We ran DFT (PBEsol) on a (100)-oriented surface of monoclinic SnPbTl2Te4 in C2/m, #12 (7.4 Å film) and found that its average nearest-neighbor distance is 3.039 angstrom, its z_max − z_min of the slab's atomic positions is 6.526 angstrom and its minimum nearest-neighbour distance is 2.948 angstrom. We ran DFT (PBE) on a (010)-oriented surface of orthorhombic WTa in Cmmm, #65 (9.2 Å film) and found that its average nearest-neighbor distance is 2.746 angstrom, its z_max − z_min of the slab's atomic positions is 6.962 angstrom and its minimum nearest-neighbour distance is 2.693 angstrom. We ran PBE+D3(BJ) on a 2D slab of rhombohedral MoAsI in R3m, #160 (3 layers) and found that its average nearest-neighbor distance is 2.628 angstrom, its thickness between the outermost atoms is 16.37 angstrom and its average layer-to-layer distance is 6.387 angstrom. We ran DFT (PBEsol) on a (010)-oriented surface of orthorhombic NiFeB2 in Amm2, #38 (4.3 Å film) and found that its average nearest-neighbor distance is 1.925 angstrom, its z_max − z_min of the slab's atomic positions is 2.857 angstrom and its minimum nearest-neighbour distance is 1.762 angstrom. When a (100)-oriented surface of monoclinic Pb4SSe2Te in C2/m, #12 (7.1 Å film) is calculated with DFT (PBEsol), the average nearest-neighbor distance is 2.836 angstrom, the z_max − z_min of the slab's atomic positions is 6.559 angstrom and the minimum nearest-neighbour distance is 2.663 angstrom. We ran DFT (PBEsol) on the (100) surface of Bi2Se3 in Pnma (11.7 Å film) and found that its average nearest-neighbor distance is 2.769 angstrom, its z_max − z_min of the slab's atomic positions is 11.25 angstrom and its minimum nearest-neighbour distance is 2.677 angstrom. We ran PBE+D3(BJ) on a 2D slab of monoclinic SnMo2WTe8 in Pm, #6 (2 layers) and found that its average nearest-neighbor distance is 2.778 angstrom, its thickness between the outermost atoms is 25.14 angstrom and its average layer-to-layer distance is 13.87 angstrom. We ran DFT (PBEsol) on a (110)-oriented surface of zircon-type yttrium orthovanadate (7.5 Å film) and found that its average nearest-neighbor distance is 1.803 angstrom, its z_max − z_min of the slab's atomic positions is 6.955 angstrom and its minimum nearest-neighbour distance is 1.700 angstrom.